DFT results

band alignment in G0W0 (on r²SCAN's bands) run on lanthanum dititanate(010) slab (No. 36) finished: ionisation energy by G0W0 at the most stable face = 7.67 eV, electron affinity by G0W0 = 2.98 eV
rev-vdW-DF2 run on terbium tritelluride (No. 63) finished: density = 7.52 g/cm³, energy above competing phases = -19 meV/atom, states at Fermi level = 0.24 per eV per atom
DFT-r2SCAN run on LiMg2 (No. 139) (remark: −2.29 eV and −2.42 eV on other faces) finished: adsorption energy of Cl by r2SCAN = -2.62 eV
DFT-r2SCAN run on barium metastannate (No. 15) finished: formation energy = -2.24 eV/atom
r²SCAN+rVV10 run on CdBe2Te3 (No. 9) finished: formation energy = -0.45 eV/atom
DFT-r2SCAN run on Mg2ZrO4(001) slab (No. 74) finished: surface energy = 1.34 J/m2
r²SCAN+rVV10 run on Hf5ZrN4 (No. 12) finished: shear modulus = 112 GPa, Young's modulus = 286 GPa
r²SCAN+rVV10, against HSE06's band edges run on AgCd2AlTe4 (No. 121), Li dopant on an Al site (LiAl) finished: defect's acceptor level, above the valence-band top = 0.46 eV, defect's deepest level, from the nearer band edge = 0.46 eV
DFT-r2SCAN run on Hf2FeSi2 (No. 12) finished: mean energy of a set of vacancies = 2.21 eV
DFT-r2SCAN run on Pd5In2Al (No. 55) finished: shear modulus = 44 GPa, Young's modulus = 120 GPa
DFT-r2SCAN run on Sr2GdRuO6 (No. 14) finished: elongation of the equilibrium shape = 1, flatness of the equilibrium shape = 1.029, share of the equilibrium shape on its main form of face = 24 %, mean surface energy of the equilibrium shape = 1.19 J/m², formation energy of a 5 nm particle = -2.552 eV per atom, sphericity of the equilibrium shape = 0.93
r²SCAN+U run on NdMnO4 (No. 141) (remark: 4f moments left out) finished: largest atomic moment = 1.53 μB, magnetisation = 0.00 T, lead of parallel spins over the best other order = -5 meV per magnetic atom
rev-vdW-DF2 run on PtGa8Ge3Br32 (No. 12) finished: formation energy = -0.68 eV/atom
r²SCAN+rVV10, for its lowest face run on Sr2Ni2GeN (No. 71) finished: surface energy = 0.85 J/m², work function = 2.53 eV
DFT (LDA) run on HgZn3Se4(110) slab (No. 215) finished: surface energy = 0.44 J/m2
HSE06+D3 run on strontium zirconium selenide (No. 62) finished: volume = 24.4 Å³/atom